DFT results

Formula & Theory & Remark & Calculated direct band gap [eV] & Calculated band gap in the presence of spin-orbit coupling [eV] \\
\hline
orthorhombic perovskite SmGaO$_3$ & HSE06 & 4f levels left out & 5.82 & 5.74 \\